crystal  symmetry  functional  remark  result
ordered In$_{0.6}$Ga$_{0.2}$Al$_{0.2}$As  Cm, #8  HSE06  -  hole effective mass (harmonic mean over directions) 0.128 m₀
Hf$_2$N$_2$Se  P6$_3$/mmc, #194  r²SCAN  -  hole effective mass (harmonic mean over directions) 0.421 m₀
ScSbO4  I41/a  r²SCAN+D3(BJ)  doubtful  hole effective mass (harmonic mean over directions) 2.711 m₀
LiMn$_2$IO$_6$  R3, #146  r²SCAN  -  hole effective mass (harmonic mean over directions) 1.516 m₀; maximum local spin moment 4.068 Bohr magnetons
ordered CdS$_{0.8}$Se$_{0.2}$  I$\bar{4}$, #82  r²SCAN  -  hole effective mass (harmonic mean over directions) 0.328 m₀
NaAg$_2$Cl$_3$  Immm, #71  PBEsol  doubtful  hole effective mass (harmonic mean over directions) 1.108 m₀
Mg$_4$As$_2$O  I4/mmm, #139  MS-PBEl  doubtful  hole effective mass (harmonic mean over directions) 0.371 m₀
SrCa$_2$TeO$_6$  R$\bar{3}$, #148  optPBE-vdW  doubtful  hole effective mass (harmonic mean over directions) 2.888 m₀
Ba$_2$SeF$_2$  I4/mmm, #139  LDA  doubtful  hole effective mass (harmonic mean over directions) 1.001 m₀
SnZrGe2O7  C2  LAK  doubtful  hole effective mass (harmonic mean over directions) 2.117 m₀
KRbLi$_2$ZrTe$_4$  P2, #3  TASK  -  hole effective mass (harmonic mean over directions) 0.761 m₀
CrAlCl$_6$  R$\bar{3}$, #148  r²SCAN  doubtful  hole effective mass (harmonic mean over directions) 3.860 m₀
SrCaMgAsP  Cmc21  HISS  -  hole effective mass (harmonic mean over directions) 0.383 m₀; energy of mixing ΔE$_{mix}$ (reference states: SrCaMgP$_2$ and SrCaMgAs$_2$, both in space group Cmc21) 3.117 meV/atom
ordered K$_{0.5}$Na$_{1.5}$S  P$\bar{4}$m2, #115  HLE16  doubtful  hole effective mass (harmonic mean over directions) 6.526 m₀
LiHg$_2$AlSe$_4$  I$\bar{4}$, #82  AM05  -  hole effective mass (harmonic mean over directions) 0.341 m₀
Sr$_2$Li$_2$HfSe$_5$  C2/m, #12  r²SCAN  -  hole effective mass (harmonic mean over directions) 0.498 m₀; Hill-averaged shear modulus G$_H$ 25.33 GPa; aggregate Young's modulus Y (VRH) 63.48 GPa; Voigt-Reuss-Hill Poisson ratio ν$_{VRH}$ 0.253; longitudinal wave velocity of the polycrystalline aggregate 3.851 km s⁻¹